Computed values

r2SCAN run on (010) La6GeTe5 surface (space group C2/m), 20.2 Å film finished: electron work function = 2.76 eV
HISS run on LiBaInCl6 (space group P312), (11-20) surface, 9.9 Å film finished: ionization potential = 8.78 eV
HSE06 run on NiPtBa6 (space group P-31c) finished: theoretical bandgap energy = 0.00 eV
HSE06+D3(BJ) run on U2S3OCl4 (space group R3m) finished: theoretical bandgap energy = 2.70 eV